Formula	Case	Method	Remark	Result
gaseous GaH2F	name: fluorodihydridogallium	G0W0@ωB97X-D3(BJ)//ωB97X-D3(BJ)	not checked against measurements	binding energy of occupied level 2 (counted from the highest, with levels of like energy grouped) 13.8 eV; binding energy of occupied level 3 (counted from the highest, with levels of like energy grouped) 14.0 eV; binding energy of occupied level 4 (counted from the highest, with levels of like energy grouped) 14.3 eV; binding energy of occupied level 5 (counted from the highest, with levels of like energy grouped) 16.7 eV; binding energy of occupied level 6 (counted from the highest, with levels of like energy grouped) 27.4 eV; binding energy of occupied level 7 (counted from the highest, with levels of like energy grouped) 35.2 eV
gaseous InHMe2	name: hydridodimethylindium	G0W0@ωB97X-D3(BJ)//ωB97X-D3(BJ)	not checked against measurements	binding energy of occupied level 2 (counted from the highest, with levels of like energy grouped) 9.9 eV; binding energy of occupied level 3 (counted from the highest, with levels of like energy grouped) 13.8 eV; binding energy of occupied level 4 (counted from the highest, with levels of like energy grouped) 13.8 eV; binding energy of occupied level 5 (counted from the highest, with levels of like energy grouped) 21.6 eV; binding energy of occupied level 6 (counted from the highest, with levels of like energy grouped) 24.1 eV